DFT results

CsCu2Cl3 in Cmcm, +3% biaxial strain in the (001) plane; r2SCAN; longest distance from Cs to its first shell of neighbours: 3.614 Å; strain normal to the (001) plane: -2.275 %
monoclinic Ag₂Cs₃KSb₂ in Pm, monoclinic, -1.5% biaxial strain in the (001) plane; PBE; longest distance from Cs to its first shell of neighbours: 5.006 Å; strain normal to the (001) plane: 2.060 %
Cs2HgS2 in Pbam; PBEsol; longest distance from Cs to its first shell of neighbours: 4.524 Å
triclinic CsSb₂Se₄ in P1̄, triclinic, +1% biaxial strain in the (001) plane; PBEsol; longest distance from Cs to its first shell of neighbours: 4.238 Å; strain normal to the (001) plane: -0.917 %
monoclinic BaCs in C2/m, monoclinic, -0.5% uniaxial strain along [010]; PBEsol; longest distance from Cs to its first shell of neighbours: 5.143 Å; mean transverse strain: 0.137 %
CsInOS in Pmm2; PBE; longest distance from Cs to its first shell of neighbours: 2.864 Å
monoclinic CdCs₂O₃Zn in Pc, monoclinic, +2% biaxial strain in the (100) plane; PBEsol; longest distance from Cs to its first shell of neighbours: 3.131 Å; strain normal to the (100) plane: -1.746 %
CsLaZr2O6 in Amm2, -2% uniaxial strain along [010]; PBE; longest distance from Cs to its first shell of neighbours: 3.711 Å; mean transverse strain: 0.497 %